- Y-Sc-Al compound YSc2Al3 (No. 123): r2SCAN meta-GGA elastic constant C11 92.7 GPa, elastic constant C12 67.3 GPa, elastic constant C13 63.3 GPa, elastic constant C33 103 GPa, elastic constant C44 86.3 GPa, elastic constant C66 87.1 GPa
- Ba3Ir2H12 (barium iridium hydride) (No. 164): r2SCAN meta-GGA bulk modulus 37 GPa